Computed values

## CsRbK2Sr4Bi4 (No. 107), +1.6% equibiaxial strain in (001)
r2SCAN results
calculated band gap: 0.98 eV

## C26H12S8 (P-1)
HSE12 results
calculated band gap: 2.33 eV

## ZnSe (P63mc), started as P63mc (form 1)
HSE06 results
calculated band gap: 2.46 eV
experiment: ZnSe (cubic, F-43m): band gap = 2.67 eV (300 K)

## PdSi (palladium monosilicide) (No. 216)
PBEsol results
calculated band gap: 0.00 eV
experiment: PdSi (B31, Pnma): band gap = 0 eV (a metal, no gap)

## Hg3Sn3S2Te4 (No. 99), fixed Pb3Sn3S2Te4 cell
HSEsol results
calculated band gap: 0.00 eV

## barium lead zirconium oxide (Ba2PbZr3O9) (No. 5), +3.6% (100) biaxial strain, out-of-plane dimension fixed
HSE06 results
calculated band gap: 4.65 eV

## indium aluminum nitride (In3AlN4) (No. 8)
SCAN results
calculated band gap: 0.68 eV

## silicon-V, starting from the Cmcm structure
GFN1-xTB (tight binding) results
calculated band gap: 0.00 eV
experiment: Si (cubic, Fd-3m): band gap = 1.11 eV

## C10H8Br2F2N2Pd (No. 2)
HSEsol results
calculated band gap: 3.75 eV

## Xe (xenon) (No. 225), pressurized to 4 GPa
DSH results
calculated band gap: 9.17 eV
experiment: Xe (fcc, Fm-3m) at ambient pressure: band gap = 9.3 eV

## Bi2Se3 (bismuth selenide) (No. 56)
CAM-B3LYP results
calculated band gap: 4.23 eV
experiment: Bi2Se3 (tetradymite, R-3m): band gap = 0.27 eV (298 K)

## barium molybdenum selenide (BaMoSe3) (No. 194), pressurized to 3 GPa
HSE06 results
calculated band gap: 0.00 eV

## CdH12TeO9 (R3)
DSH results
calculated band gap: 7.77 eV

## tantalum vanadium oxide (Ta2VO6) (No. 136)
HISS results
remark: not the ground state
calculated band gap: 2.39 eV

## Mn2P2O7 (manganese pyrophosphate) (No. 12), fixed Co2P2O7 cell
HSE06 results
calculated band gap: 4.61 eV

## Ga8C4S2TeSe (Imm2), on the lattice of Sc8C4S2TeSe
HISS results
calculated band gap: 0.00 eV